PBEsol ΔSCF on r²SCAN+rVV10 geometries run on α-cristobalite-type SiO2(101) with a surface fluorine concentration of 4.9 × 10¹⁸ atoms m⁻², C atom (bonded to 3 H and N; one of 4 alike) of intact adsorbed SiMe2(NMe2)2, coverage 0.61 per nm² (remark: not checked against measurements) finished: C 1s core-electron binding energy shift (ΔCEBE) from C with 3 H and one N as bonded neighbors in an isolated Me2Si(NMe2)2 molecule = 0.79 eV
HSE06 ΔSCF on r²SCAN+rVV10 geometries run on hydroxylated monoclinic HfO2(-111) surface (2.3 terminal OH/nm², 2.3 bridging OH/nm²), C atom (bonded to 2 H and 2 C; one of 2 alike) of intact adsorbed BuNH2, coverage 0.76 per nm² (remark: not checked against measurements) finished: core-level C 1s binding-energy shift (relative to C bonded to 2 H and 2 C in gaseous BuNH2, a mean over 2 such atoms) = -0.27 eV
PBEsol ΔSCF on HSE06 geometries run on SiO2 on (1-100) 4H-SiC, C atom (bonded to 1 O at 1.52 Å and 3 Si at 1.89 to 1.93 Å; 2.1 Å from the defect's centre; 0.3 Å into the 4H-SiC from the interface) at interstitial H (charge +1; 1.3 Å into the amorphous SiO2 from the interface) in a stack (remark: atoms' shifts narrowly missed their lab check; one small model of the interface) finished: defect-induced shift in the C 1s binding energy of the same atom = 1.09 eV, C 1s chemical shift due to initial-state effects, relative to the same atom in the defect-free system = 1.08 eV, final-state contribution to the C 1s core-level shift relative to the same atom without the defect = 0.01 eV
r²SCAN ΔSCF on r²SCAN+rVV10 geometries run on pristine (-111) facet of m-ZrO2, C atom (bonded to 3 H and O) of intact adsorbed SiMe3(OMe), coverage 0.75 per nm² (remark: not checked against measurements; at best metastable, as a reacted form is lower) finished: C 1s core-level shift referenced to C with 3 H neighbours and one O neighbour in SiMe3(OMe) vapour = -0.23 eV, initial-state part of the C 1s shift (relative to C bonded to 3 H and O in gaseous SiMe3(OMe)) = 1.08 eV, final-state (screening) part of the C 1s shift (relative to C bonded to 3 H and O in gaseous SiMe3(OMe)) = -1.31 eV
PBEsol ΔSCF on r²SCAN+rVV10 geometries run on Si(111)-2×2 with adatoms plus rest atoms, clean, C atom (in C5H7O2; bonded to O and 2 C; one of 2 alike) of reacted acetylacetone (enol) (split into C5H7O2 (on Si) and H (on Si)), coverage 0.65 per nm² (remark: not checked against measurements; the real surface's full reconstruction is left out; other products may be lower; less sure, as electrons probably drifted into a level that the hole pulls down) finished: C 1s CLS relative to the C bonded to O and 2 C in gas-phase acetylacetone (Hacac), with C–O bond 1.25 Å and C–C bonds 1.43 to 1.50 Å = -1.88 eV
RPBE ΔSCF on r²SCAN+rVV10 geometries run on bare Mo(110), C atom (bonded to 3 H and C; one of 6 alike) of intact adsorbed Mo(NtBu)2(NMe2)2, coverage 0.65 per nm² (remark: not checked against measurements; at best metastable, as a reacted form is lower) finished: core-level C 1s binding-energy shift (relative to C bonded to 3 H and C in gaseous Mo(NtBu)2(NMe2)2, after adding the adsorbate-free surface's work function) = -0.71 eV
PBEsol ΔSCF on r²SCAN+rVV10 geometries run on clean anatase TiO2(101), C atom (in C6H18HfN3; bonded to 3 H and N; one of 6 alike) of the adsorbed product of the step Hf(NMe2)4 → Hf(NMe2)3* + NMe2*, coverage 0.86 per nm² (remark: not checked against measurements; the product may have lower forms) finished: carbon 1s core-electron binding-energy shift relative to C bonded to 3 H and N in gaseous Hf(NMe2)4, averaged over 8 such atoms = -0.22 eV
PBEsol ΔSCF on r²SCAN+rVV10 geometries run on hydroxylated α-Al2O3(0001) surface with 15.3 bridging OH groups per nm², C atom (in a molecule with no bond to the surface; bonded to 3 H and O) of intact adsorbed SiMe3(OMe), coverage 0.73 per nm² (remark: not checked against measurements) finished: C 1s core-level shift referenced to C with 3 H neighbours and one O neighbour in SiMe3(OMe) vapour = -1.00 eV
r²SCAN ΔSCF on r²SCAN+rVV10 geometries run on Co(0001) (clean surface), C atom (bonded to H, 2 C and Ru; C-C 1.42 Å, C-Ru 2.20 Å; one of 6 alike) of intact adsorbed (benzene)(1,3-cyclohexadiene)ruthenium, coverage 1.19 per nm² (remark: not checked against measurements; partly dissociated, with a bond stretched by over 18%; a charge-transfer final state, so the main line may lie higher) finished: core-level C 1s binding-energy shift (relative to C bonded to H, 2 C and Ru in gaseous Ru(C6H6)(chd), a mean over 6 such atoms, after adding the adsorbate-free surface's work function) = -0.31 eV, final-state (screening) part of the C 1s shift (relative to C bonded to H, 2 C and Ru in gaseous Ru(C6H6)(chd), a mean over 6 such atoms, after adding the adsorbate-free surface's work function) = -1.99 eV
HSE06 ΔSCF on r²SCAN geometries run on 4H-SiC, As incorporated on the Si sublattice neighboring F in an interstitial position, 4H polytype, charge 0, on the Si site with 4 C at 1.88 to 1.89 Å, atom: C with 3 Si at 1.85 to 1.96 Å, 1 As at 1.95 Å and 1 F at 2.26 Å, 2.0 Å from the defect (remark: such values missed their lab check) finished: C 1s binding energy shift with respect to the corresponding site in the pristine bulk = 0.54 eV, C 1s binding energy minus its site-averaged value in the defect-free lattice = 0.52 eV
r²SCAN ΔSCF on r²SCAN+rVV10 geometries run on Cu2O(111) (clean surface), C atom (in C5HF6O2; bonded to 3 F and C; one of 2 alike) of reacted hexafluoroacetylacetone (enol) (split into C5HF6O2 (on Cu) and H (on O)), coverage 0.81 per nm² (remark: not checked against measurements; another termination may be more stable; the surface is metastable, as it has a lower form; includes a rearrangement of the slab; other products may be lower; less sure, as electrons probably drifted into a level that the hole pulls down) finished: C 1s core-level shift relative to C bonded to 3 F and C in gas-phase Hhfac, averaged over 2 such atoms = -1.59 eV, final-state (screening) part of the C 1s shift (relative to C bonded to 3 F and C in gaseous Hhfac, a mean over 2 such atoms) = -1.57 eV
HSE06 ΔSCF on r²SCAN+rVV10 geometries run on hydroxylated (0001) surface of wurtzite ZnO with 5.6 bridging OH groups per nm², C atom (in C2H5OZn; bonded to 3 H and C) of the adsorbed product of the step O-ZnEt* + N2O → O-Zn(OEt)* + N2 (earlier: ZnEt2 binds at O-H and loses Et as C2H6), coverage 0.92 per nm² (remark: not checked against measurements; the slab has an unscreened polarization field; the product may have lower forms) finished: C 1s XPS binding-energy shift relative to C bonded to 3 H and C in gaseous diethylzinc (DEZ) = -2.36 eV
RPBE ΔSCF on r²SCAN+rVV10 geometries run on TiN(100) (clean surface), C atom (in C6H18N3Sn; bonded to 3 H and N; one of 6 alike) of the adsorbed product of the step Sn(NMe2)4 → Sn(NMe2)3* + NMe2*, coverage 0.86 per nm² (remark: not checked against measurements; the product may have lower forms; the hole is probably overscreened in this small cell) finished: work-function-corrected C 1s binding energy shift (adsorbate-free surface Φ added) from C bonded to 3 H and N in tetrakis(dimethylamido)tin(IV) vapour = -2.02 eV
r²SCAN ΔSCF on r²SCAN+rVV10 geometries run on bare Cu(111), C atom (bonded to 3 H and N; one of 4 alike) of intact adsorbed SiH2(NMe2)2, coverage 1.14 per nm² (remark: not checked against measurements; the hole is probably overscreened in this small cell) finished: core-level C 1s binding-energy shift (relative to C bonded to 3 H and N in gaseous SiH2(NMe2)2, after adding the adsorbate-free surface's work function) = -0.44 eV, final-state (screening) part of the C 1s shift (relative to C bonded to 3 H and N in gaseous SiH2(NMe2)2, after adding the adsorbate-free surface's work function) = -1.76 eV
RPBE ΔSCF on r²SCAN+rVV10 geometries run on Ru(0001) (clean surface), C atom (in C4H12N2Ti; bonded to 3 H and N; one of 4 alike) of the adsorbed product of the step Ti(NMe2)3* → Ti(NMe2)2* + NMe2* (earlier: Ti(NMe2)4 dissociates at its bond to NMe2), coverage 0.99 per nm² (remark: not checked against measurements; the product may have lower forms) finished: core-level C 1s binding-energy shift (relative to C bonded to 3 H and N in gaseous Ti(NMe2)4, a mean over 8 such atoms, after adding the adsorbate-free surface's work function) = -0.53 eV
HSE06 ΔSCF on r²SCAN+rVV10 geometries run on unfunctionalized (0001) face of hexagonal La2O3, C atom (bonded to 3 H and N; one of 8 alike) of intact adsorbed Hf(NMe2)4, coverage 0.83 per nm² (remark: not checked against measurements; a little less sure, as it converged slowly) finished: carbon 1s core-electron binding-energy shift relative to C bonded to 3 H and N in gaseous Hf(NMe2)4, averaged over 8 such atoms = -0.82 eV